First-principles data

clean (010)-oriented NiSi surface (Pnma convention, b shorter than a and c), surface Si atom (bonded to 4 Ni, and to Cl and Ti of the adsorbate; level with the adsorbate-free surface's top heavy atom; one of 2 alike) beside reacted TiCl4 (split into Cl3Ti (on Ni and Si) and Cl (on Si)), coverage 0.89 per nm² by r2SCAN+rVV10 (remark: the thin slab distorts; the surface is metastable, as it has a lower form; other products may be lower) → shortest Si-Ni bond distance 2.29 Å, max. Si-Ni bond distance 2.55 Å, surface–adsorbate Si–Cl bond length 2.20 Å, surface–adsorbate Si–Ti bond length 2.68 Å